DFT results

SnICl in Pmn21, No. 31 by rev-vdW-DF2 -> calculated density 5.00 g cm⁻³, energy above the lowest-energy combination of other phases 28 meV per atom
SbAsI3Br3 in R3, No. 146 by r2SCAN+rVV10 -> calculated density 4.54 g cm⁻³, energy above the lowest-energy combination of other phases 18 meV per atom, cohesive energy Ec 2.25 eV per atom
Cs3TlBr4 in Pmmm, No. 47 by r2SCAN+rVV10 -> calculated density 5.22 g cm⁻³, cohesive energy Ec 3.10 eV per atom
Li12Cd3Al3Sn2 in R3m, No. 160 by r2SCAN -> calculated density 3.55 g cm⁻³, cohesive energy Ec 2.27 eV per atom, density of states at the Fermi level 0.243 per eV per atom
Cs2AuSbCl6 in Fm-3m by r2SCAN+rVV10 -> calculated density 4.44 g cm⁻³, energy above the lowest-energy combination of other phases 87 meV per atom, cohesive energy Ec 3.05 eV per atom
KP2N3F2 in P321 by r2SCAN -> calculated density 2.89 g cm⁻³, energy above the lowest-energy combination of other phases 11 meV per atom, cohesive energy Ec 4.47 eV per atom
K3SbO3 in P213, No. 198 by r2SCAN -> calculated density 3.26 g cm⁻³, energy above the lowest-energy combination of other phases -79 meV per atom, cohesive energy Ec 3.62 eV per atom
Na2CaTl in P4mm by r2SCAN+rVV10 -> calculated density 3.69 g cm⁻³, energy above the lowest-energy combination of other phases 60 meV per atom, cohesive energy Ec 1.92 eV per atom, density of states at the Fermi level 0.49 per eV per atom
K2B12H3Br9 in R3, No. 146 by r2SCAN -> calculated density 2.64 g cm⁻³, energy above the lowest-energy combination of other phases -11 meV per atom, cohesive energy Ec 4.34 eV per atom
LiMg2Pt2Ge2 in P-4m2 by PBEsol -> calculated density 8.60 g cm⁻³, density of states at the Fermi level 0.39 per eV per atom
Mo2Ag5Zn13 in R-3m, No. 166 by r2SCAN -> calculated density 8.85 g cm⁻³, cohesive energy Ec 2.25 eV per atom, density of states at the Fermi level 0.263 per eV per atom
Ce3AlN in Pm-3m, No. 221 by PBEsol -> calculated density 6.96 g cm⁻³, density of states at the Fermi level 1.68 per eV per atom
RhSbTe in P213, No. 198 by r2SCAN -> calculated density 8.73 g cm⁻³, energy above the lowest-energy combination of other phases -59 meV per atom, cohesive energy Ec 3.97 eV per atom [observed: RhSbTe (pyrite type): density = 8.96 g/cm³ (298 K, X-ray density)]
SrPt3As in P4mm, No. 99 by r2SCAN -> calculated density 12.81 g cm⁻³, energy above the lowest-energy combination of other phases 27 meV per atom, cohesive energy Ec 5.12 eV per atom, density of states at the Fermi level 0.62 per eV per atom
PdPtCd2 in P4/mmm by r2SCAN -> calculated density 12.88 g cm⁻³, energy above the lowest-energy combination of other phases -1 meV per atom, cohesive energy Ec 3.42 eV per atom, density of states at the Fermi level 0.22 per eV per atom
Li3Rh2 in I4/mmm, No. 139 by r2SCAN -> calculated density 5.59 g cm⁻³, energy above the lowest-energy combination of other phases 466 meV per atom, cohesive energy Ec 2.80 eV per atom, density of states at the Fermi level 0.52 per eV per atom
Be2HfN2 in P63/mmc by r2SCAN -> calculated density 8.83 g cm⁻³, energy above the lowest-energy combination of other phases 177 meV per atom, cohesive energy Ec 5.92 eV per atom
Ag2In2SiSe6 in Cc, No. 9 by r2SCAN+rVV10 -> calculated density 5.58 g cm⁻³, energy above the lowest-energy combination of other phases -19 meV per atom, cohesive energy Ec 3.49 eV per atom [observed: density = 5.5941 g/cm³ (monoclinic, calculated from X-ray cell)]
Pb4OSe3 in P4/nmm by r2SCAN+rVV10 -> calculated density 8.18 g cm⁻³, energy above the lowest-energy combination of other phases 55 meV per atom, cohesive energy Ec 3.69 eV per atom
silver(I) selenite in P31m, No. 157 by rev-vdW-DF2 -> calculated density 5.45 g cm⁻³, energy above the lowest-energy combination of other phases 118 meV per atom [observed: Ag2SeO3 (P21/c): density = 5.93 g/cm³ (298 K)]
As4SeS4 in C2/c, No. 15 by r2SCAN -> calculated density 3.32 g cm⁻³, energy above the lowest-energy combination of other phases 33 meV per atom, cohesive energy Ec 3.00 eV per atom
CsKO in F-43m by r2SCAN -> calculated density 3.98 g cm⁻³, energy above the lowest-energy combination of other phases 74 meV per atom, cohesive energy Ec 2.52 eV per atom
Tl4BSe3Br in R3m, No. 160 by PBEsol -> calculated density 7.24 g cm⁻³
LiSbSBr2 in Cmcm, No. 63 by r2SCAN+rVV10 -> calculated density 4.44 g cm⁻³, cohesive energy Ec 3.06 eV per atom
lithium zinc thiophosphate in I-4, No. 82 by r2SCAN+rVV10 -> calculated density 2.79 g cm⁻³, energy above the lowest-energy combination of other phases 12 meV per atom, cohesive energy Ec 3.51 eV per atom
LiGaGe6Te2 in P3m1, No. 156 by r2SCAN -> calculated density 5.04 g cm⁻³, energy above the lowest-energy combination of other phases 97 meV per atom, cohesive energy Ec 3.42 eV per atom, density of states at the Fermi level 0.12 per eV per atom
NbFePt2 in P4/mmm, No. 123 by r2SCAN -> calculated density 14.85 g cm⁻³, cohesive energy Ec 6.14 eV per atom, density of states at the Fermi level 0.467 per eV per atom
RbGaSe2 in I4/mcm by r2SCAN -> calculated density 4.56 g cm⁻³, cohesive energy Ec 3.26 eV per atom
CaAl2Si2-type BaMg2As2 by r2SCAN -> calculated density 4.13 g cm⁻³, energy above the lowest-energy combination of other phases -123 meV per atom, cohesive energy Ec 3.39 eV per atom
Rb3LuGe3O9 in Cmcm, No. 63 by r2SCAN -> calculated density 4.48 g cm⁻³, cohesive energy Ec 4.93 eV per atom
NaLiPdS2 in Imm2, No. 44 by r2SCAN -> calculated density 3.26 g cm⁻³, energy above the lowest-energy combination of other phases 115 meV per atom, cohesive energy Ec 3.47 eV per atom
Sb2AsS2 in C2/m by r2SCAN+D4 -> calculated density 5.15 g cm⁻³, energy above the lowest-energy combination of other phases -8 meV per atom [observed: density = 5.21 g/cm³ (paakkonenite)]